When AuCuSn₈ [No. 21] (uniaxial strain ∥ [010]: +1%) is calculated with DFT-LDA, the density of states within about 0.2 eV of the Fermi energy is 0.465 states/eV per atom.

When ZrSiGe₂ [No. 156] is calculated with GGA-PBEsol, the density of states within about 0.2 eV of the Fermi energy is 0.712 states/eV per atom.

We ran rev-vdW-DF2 on CrVSe₂Te₂ [No. 187] ((0001) in-plane biaxial strain of +3%) and found that its density of states within about 0.2 eV of the Fermi energy is 0.663 states/eV per atom, its spin polarization ratio near the Fermi energy is 40.63 %, its maximum atom-resolved spin moment is 2.331 μ_B, its strain energy per atom is 21.15 meV per atom and its mean in-plane stress (negative in compression) is -0.962 GPa.

We ran r2SCAN+rVV10 on HfNb₄N₅ [No. 71] (under 10 GPa pressure) and found that its density of states within about 0.2 eV of the Fermi energy is 0.327 states/eV per atom.

When RhCo [No. 187] is calculated with GGA-PBEsol, the density of states within about 0.2 eV of the Fermi energy is 1.148 states/eV per atom, the average band velocity magnitude at EF is 3.466 10⁵ m/s, the spin polarization ratio near the Fermi energy is -15.83 % and the maximum atom-resolved spin moment is 1.899 μ_B.

We ran r²SCAN on IrMoO5 [Amm2] (-1.6% biaxial strain in the (001) plane) and found that its density of states within about 0.2 eV of the Fermi energy is 0.231 states/eV per atom, its strain energy per atom is 12.97 meV per atom and its mean in-plane stress (negative in compression) is -9.932 GPa.

We ran GGA-PBEsol on Hf2Ag [I4/mmm] (at 6 GPa) and found that its density of states within about 0.2 eV of the Fermi energy is 0.410 states/eV per atom and its average band velocity magnitude at EF is 4.908 10⁵ m/s.

When BiRuO₃ [No. 161] (+3% equibiaxial strain in (0001), other strain components zero) is calculated with r²SCAN, the density of states within about 0.2 eV of the Fermi energy is 0.667 states/eV per atom, the strain energy per atom is 30.70 meV per atom and the mean in-plane stress (negative in compression) is 12.89 GPa.

When HfTi3Si2Ge2 [Pm] (-2% uniaxial strain along [100]) is calculated with r²SCAN, the density of states within about 0.2 eV of the Fermi energy is 0.256 states/eV per atom.

When RuAl [No. 187] is calculated with GGA-PBEsol, the density of states within about 0.2 eV of the Fermi energy is 0.537 states/eV per atom and the average band velocity magnitude at EF is 6.072 10⁵ m/s.

When ScCu2PS2 [I4/mmm] (-2% uniaxial strain along [100]) is calculated with GGA-PBEsol, the density of states within about 0.2 eV of the Fermi energy is 0.713 states/eV per atom and the strain energy per atom is 2.552 meV per atom.

We ran GGA-PBEsol on B1 SiC ((001) in-plane biaxial strain of +2%) and found that its density of states within about 0.2 eV of the Fermi energy is 0.153 states/eV per atom, its average band velocity magnitude at EF is 5.086 10⁵ m/s, its strain energy per atom is 8.434 meV per atom and its mean in-plane stress (negative in compression) is 8.425 GPa.